## Ag3PdLa2 (Pmm2)
r2SCAN meta-GGA results
nearest neighbours (Ag–Ag): 2.72 Å
nearest neighbours (Pd–Ag): 2.74 Å
nearest neighbours (La–Pd): 3.11 Å
nearest neighbours (La–Ag): 3.19 Å

## AlCu2Ca (P6_3/mmc)
r2SCAN meta-GGA results
shear modulus: 34.6 GPa
Young's modulus: 87.4 GPa
Poisson ratio: 0.26
density: 4.20 g/cm³
hydrostatic bulk modulus: 56.9 GPa
universal anisotropy index: 2.2

## Ga8Cu3Pd (Pm-3m)
r2SCAN meta-GGA results
remark: metallic, and in good metals electrons carry most of the heat
bulk over shear modulus: 3.02
longitudinal sound speed: 4.36 km/s
transverse sound speed: 2.09 km/s
mean sound speed: 2.35 km/s
Debye temperature: 276 K
minimum lattice thermal conductivity: 0.74 W/(m K)

## LaCa2SiN (P4/mmm)
r2SCAN meta-GGA results
absorption of a small sphere in water (400 to 700 nm): 11 μm²/μm³
absorption of a small sphere in water (700 to 1350 nm): 4.6 μm²/μm³

## CuYSe2 (P3m1)
r2SCAN shifted to the HSE06 gap results
refractive index at 589 nm (across c): 3.15
refractive index at 589 nm (along c): 3.13

## Ga4Au3RhY2 (P-4m2)
r2SCAN meta-GGA results
plasma frequency: 4.50 eV
rms Fermi velocity: 5.85 ×10⁵ m/s
resistivity times mean free path: 14.8 ×10⁻¹⁶ Ω m²
lowest plasma frequency: 4.29 eV
highest plasma frequency: 4.60 eV
resistivity times mean free path along best axis: 13.8 ×10⁻¹⁶ Ω m²

## SnGaSc (Cmcm)
r2SCAN meta-GGA results
unscreened plasma energy of free electrons: 5.18 eV
least unscreened plasma energy over polarisations: 4.50 eV
lowest plasmon: 14.35 eV
plasmonic quality −ε1/ε2 at 633 nm: 0.31
sunlight absorbed by an opaque piece: 35 %
daylight through a 10 nm film: 22 %

## C11H19NO (P-1)
r2SCAN+rVV10 results
energy above hull: 83 meV/atom
cohesive energy: 4.48 eV/atom
density: 1.15 g/cm³

## Sn2ZnBa2 (C2/m)
r2SCAN meta-GGA results
elastic constant (C46): -2.5 GPa

## PbCaLi (P-6m2)
r2SCAN meta-GGA results
formation energy: -0.60 eV per atom

## PtCd2Br8 (C2/m)
r2SCAN+rVV10 results
hole mass (along b): 2.0 m_e
hole mass (at 24° from [101]): 2.2 m_e
hole mass (at 14° from [10−1]): 8.7 m_e

## C18H13Cl2NO3 (P-1)
r2SCAN+rVV10 results
formation energy: -0.17 eV per atom